Simulation summary

[HSE06 on r2SCAN geometries] amorphous InZnO_x (In/Zn = 5/1), O atom (bonded to 3 In and 1 Zn; 2.79 Å from the defect) at interstitial H (charge +1; as a hydroxyl; nearest metals In at 2.6 Å, In at 2.7 Å, In at 2.8 Å, In at 2.9 Å and In at 3.1 Å) (remark: such values missed their lab check; a learned potential made the glass): oxygen-17 quadrupolar coupling C_Q = -2.22 MHz
[HSE06] diamond cubic Si [Fd3̄m, no. 227], complex of substitutional Zn and Co in an interstitial position, charge -1, spin 1, about C3v symmetry, nucleus: Si with 4 Si at 2.36 to 2.39 Å and 1 Co at 2.78 Å, 2.78 Å from the atom with the most spin, mean of 3 alike (remark: the isotropic part lacks core polarization): isotropic ²⁹Si hyperfine parameter A_iso = -11.9 MHz, A_dip(²⁹Si) (A∥ = A_iso + 2A_dip) = -0.60 MHz